Simulation summary

* Sr2PbO4 (strontium orthoplumbate) [I4/mmm]: mBJ conduction-band effective mass 0.50 m_0
* Hf3S3Se2Te [R3]: HSE06+D3(BJ) volume per atom 23.4 Å3/atom
* Y2LuCrO [P4/mmm], under 15 GPa: DFT (r2SCAN) unit-cell edge length a 4.600 Å, unit-cell parameter c 4.343 Å, density ρ 7.603 g/cm3, average nearest-neighbor distance ⟨dNN⟩ 2.421 Å, average distance from the Cr site to its 12 nearest neighbors 3.193 Å
* KVCl3 [P6_3/mmc]: mBEEF (remark: not the ground state) magnetic moment per atom 0.60 μB/atom
* TaNb2MoP4 [Pmm2]: PET-OMat-S (machine-learned potential) enthalpy of formation -0.88 eV per atom
* In2Se5S [P1], ε_[001] = +1%, uniaxial: HSE06+D3(BJ) computed bandgap 1.38 eV
* InAlN2 [P3m1], +1% (11-20) biaxial strain: DFT (LDA) computed minimum direct band gap 0.850 eV [measured: Al0.5In0.5N (alloy, wurtzite, P63mc): optical gap 2.56 eV (film, sputtered on sapphire, degenerate n-type 10^20-10^21 cm-3, Burstein-Moss shifted)]
* ScLa2Y [P4/mmm]: DFT-PBEsol density ρ 5.513 g/cm3, average nearest-neighbor distance ⟨dNN⟩ 3.430 Å, unit-cell edge length a 5.709 Å, unit-cell parameter c 3.805 Å, average distance from the Sc site to its 14 nearest neighbors 3.657 Å